Simulation summary

Ti4GaCuZn6 (space group P2/m), 1 + 1 superlattice / r2SCAN meta-GGA / average distance from Ga to its 6 nearest neighbors: 2.535 Å / average distance from Cu to its 6 nearest neighbors: 2.467 Å